Calculated properties

[r2SCAN] amorphous In-Ga-Zn oxide (In:Ga:Zn = 2:1:3), In atom (bonded to 6 O; to 5 O without the defect; 3.64 Å from the defect) at interstitial H (charge -1; as H on metal; nearest metals Zn at 1.7 Å, Zn at 1.9 Å, Zn at 2.5 Å, Zn at 2.8 Å and Zn at 3.1 Å) (remark: such values missed their lab check, which had only other elements; a learned potential made the glass; usually not the lowest form at this charge; includes a lasting rearrangement of the glass): ¹¹⁵In NMR quadrupolar coupling parameter C_Q = 230 MHz, EFG asymmetry parameter η = 0.72
[DD-PBE0 on r2SCAN+rVV10 geometries] rutile-phase TiO₂ doped substitutionally with 1 Y in place of Ti and interstitially with 1 Li per 16 formula units, most stable arrangement identified, P1 cell fully relaxed at 0 GPa (remark: not checked against measurements; the rutile cell can't hold a distortion that may lower it): calculated band gap = 3.3 eV